Simulation summary

When the Y-C pair (YZr–CO) in monoclinic zirconium oxide [P2₁/c] (charge 0, spin 1/2, on the O site with 3 Zr at a mean 2.09 Å, about C1 symmetry, nucleus: Zr with 7 O at 2.07 to 2.26 Å, 3.12 Å from the atom with the most spin) is calculated with r2SCAN on HSE06 geometries (remark: the isotropic part lacks core polarization; in a test radical the isotropic part was over 25% off the all-electron value), the ⁹¹Zr anisotropic hyperfine coupling constant b (A∥ = a + 2b) is -0.98 MHz.
We ran PBEsol on HSE06 geometries on the vacancy-Ta pair (VO–TaHf) in hafnium zirconate [Pc] (polar orthorhombic phase, Hf and Zr in alternate (001) planes, charge 0, spin 1/2, on the O site with 2 Hf and 2 Zr at a mean 2.19 Å, about C1 symmetry, nucleus: Zr with 6 O at 2.07 to 2.36 Å, 3.27 Å from the atom with the most spin) (remark: hardly checked against measurements for such a metal; the isotropic part lacks core polarization) and found that its ⁹¹Zr anisotropic hyperfine coupling constant b (A∥ = a + 2b) is -3.27 MHz.
When the H-La pair (Hᵢ–La(Zr)) in zircon-type ZrSiO₄ (charge -1, spin 1/2, about C1 symmetry, nucleus: Zr with 8 O at 2.15 to 2.36 Å, with the most spin) is calculated with HSE06 hybrid DFT (remark: hardly checked against measurements for such a metal; this charge is never the stable one; the orbital term is left out, and may be large; the isotropic part lacks core polarization), the ⁹¹Zr anisotropic hyperfine coupling constant b (A∥ = a + 2b) is 26.4 MHz.